DFT results

compound, symmetry, observed, theory, result
Ga₂Fe₃Cu₃Te₈, "P4̄, #81", -, r²SCAN, crystal density 5.79 g cm⁻³; E_compound − E_competing phases 71 meV per atom; atomization energy per atom 3.27 eV per atom; total DOS at the Fermi energy 0.46 per eV per atom
Hf₂N₂Se, "P3̄m1, #164", -, r²SCAN, crystal density 10.29 g cm⁻³; atomization energy per atom 6.85 eV per atom
lanthanum niobate, "P2₁/c, #14", "LaNbO4 (monoclinic, C2/c): density = 5.906 g/cm³ (powder, X-ray density, XRD unit cell)", r2SCAN+rVV10, crystal density 5.84 g cm⁻³; atomization energy per atom 7.11 eV per atom
GdSb₈B₇F₆₄, "Pm, #6", -, r2SCAN+rVV10, crystal density 3.90 g cm⁻³; E_compound − E_competing phases 62 meV per atom; atomization energy per atom 4.28 eV per atom
CdMgSrP₂, "P2₁/c, #14", -, r²SCAN, crystal density 4.05 g cm⁻³; E_compound − E_competing phases -8 meV per atom; atomization energy per atom 3.24 eV per atom
In₄MgON₄, "Pmn2₁, #31", -, r2SCAN+rVV10, crystal density 6.22 g cm⁻³; E_compound − E_competing phases 93 meV per atom; atomization energy per atom 4.08 eV per atom
LaIn3Te6, P4/ncc, -, r2SCAN+rVV10, crystal density 5.79 g cm⁻³; E_compound − E_competing phases 48 meV per atom; atomization energy per atom 3.46 eV per atom
MoZn₆Hg₁₂O₁₇, "Cm, #8", -, r²SCAN, crystal density 8.65 g cm⁻³; E_compound − E_competing phases 221 meV per atom; atomization energy per atom 2.65 eV per atom
AgLiF₄, "Cmc2₁, #36", -, r2SCAN+rVV10, crystal density 4.45 g cm⁻³; atomization energy per atom 3.24 eV per atom
CdNa₂Se₂, "Ibam, #72", -, r2SCAN+rVV10, crystal density 4.12 g cm⁻³; E_compound − E_competing phases 39 meV per atom; atomization energy per atom 2.84 eV per atom
TcIn₁₄MnO₂₄, "P1̄, #2", -, r²SCAN, crystal density 6.88 g cm⁻³; E_compound − E_competing phases 18 meV per atom; atomization energy per atom 4.61 eV per atom
SrMgO2, Pnma, -, r²SCAN, crystal density 4.52 g cm⁻³; E_compound − E_competing phases 87 meV per atom; atomization energy per atom 5.18 eV per atom
La2O3, R-3m, "La2O3 (P-3m1): density = 6.51 g/cm³ (approximate), cohesive energy = 7.052 eV per atom (heats of formation)", r²SCAN, crystal density 6.59 g cm⁻³; E_compound − E_competing phases 35 meV per atom; atomization energy per atom 6.92 eV per atom
Ir₁₆Y₇LiO₄₈, "Cm, #8", -, r²SCAN, crystal density 8.38 g cm⁻³; atomization energy per atom 5.47 eV per atom; total DOS at the Fermi energy 0.162 per eV per atom
scandium monotelluride, "Fm3̄m, #225", "ScTe (hexagonal, P63/mmc): density = 5.65 g/cm³ (298 K)", r2SCAN+rVV10, crystal density 5.70 g cm⁻³; E_compound − E_competing phases 76 meV per atom; atomization energy per atom 4.65 eV per atom; total DOS at the Fermi energy 0.73 per eV per atom
AgSmTe₂, "P3m1, #156", -, r2SCAN+rVV10, crystal density 6.61 g cm⁻³; E_compound − E_competing phases 38 meV per atom
L12 InZr₃, -, -, r²SCAN, crystal density 7.25 g cm⁻³; E_compound − E_competing phases -43 meV per atom; atomization energy per atom 5.17 eV per atom; total DOS at the Fermi energy 0.70 per eV per atom
VW3C4, P63/mmc, -, r²SCAN, crystal density 13.47 g cm⁻³; E_compound − E_competing phases 55 meV per atom; atomization energy per atom 7.61 eV per atom; total DOS at the Fermi energy 0.25 per eV per atom
TiBaN₂, "Cmce, #64", -, r2SCAN+rVV10, crystal density 5.04 g cm⁻³; E_compound − E_competing phases 37 meV per atom; atomization energy per atom 5.74 eV per atom
ordered In₀.₆₂₅Al₀.₃₇₅BO₃, "R3̄, #148", -, r²SCAN, crystal density 4.94 g cm⁻³; E_compound − E_competing phases 15 meV per atom; atomization energy per atom 6.02 eV per atom
Sr2ZrSnO6, P21/c, -, r²SCAN, crystal density 5.89 g cm⁻³; E_compound − E_competing phases -15 meV per atom; atomization energy per atom 6.01 eV per atom
MoTi₂B₄C, "P6̄m2, #187", -, r²SCAN, crystal density 5.74 g cm⁻³; E_compound − E_competing phases 46 meV per atom; atomization energy per atom 6.75 eV per atom; total DOS at the Fermi energy 0.21 per eV per atom
CuPdY₃, "R3, #146", -, r²SCAN, crystal density 5.97 g cm⁻³; E_compound − E_competing phases 40 meV per atom; atomization energy per atom 4.52 eV per atom; total DOS at the Fermi energy 1.17 per eV per atom
Be3CdPo4, I-42m, -, r2SCAN+rVV10, crystal density 7.29 g cm⁻³; E_compound − E_competing phases 30 meV per atom; atomization energy per atom 2.98 eV per atom